First-principles data

- C6Sr in R-3m, rhombohedral: vdW-DF3-opt1 E_form -0.14 eV atom⁻¹
- V3WSi2C2 in P3m1: r2SCAN+SOC E_form -0.44 eV atom⁻¹
- Cu2HgPbSe4 in I-42m: LDA E_form -0.20 eV atom⁻¹
- Ga3AlP4 in Pm: LDA (remark: doubtful: it includes the strain energy of another functional's geometry) E_form -0.44 eV atom⁻¹
- CdInLa2 in P4/mmm, tetragonal: PET-MAD-S 1.6 (machine-learned potential) E_form -0.50 eV atom⁻¹
- Al6As5P in P3m1, trigonal: PET-MAD-S 1.6+D3(BJ) (machine-learned potential) E_form -0.60 eV atom⁻¹
- HfCo2B2 in I4/mmm: r2SCAN+rVV10 E_form -0.66 eV atom⁻¹
- AlBPSb in P3m1, trigonal: r2SCAN E_form -0.15 eV atom⁻¹
- MoNb4TaW6 in I4/mmm, tetragonal: HSE06 E_form -0.06 eV atom⁻¹
- Cu4InSc in F-43m, cubic: SCAN (remark: doubtful: it includes the strain energy of another functional's geometry) E_form -0.33 eV atom⁻¹
- GeNiZn in Imma, orthorhombic: PBEsol E_form -0.14 eV atom⁻¹
- HgIn2Te4 in P-42m, tetragonal: r2SCAN E_form -0.41 eV atom⁻¹
- CuPd2Ta in I4/mmm, tetragonal: r2SCAN+SOC E_form -0.32 eV atom⁻¹
- Te3SeO8 in Ama2: r2SCAN+D4 E_form -0.98 eV atom⁻¹
- HfPtSi in P-62m, hexagonal: MACE-MPA-0 (machine-learned potential) E_form -1.03 eV atom⁻¹
- ordered Rb0.25K0.75BrF in Amm2, orthorhombic: HSE06 E_form -1.87 eV atom⁻¹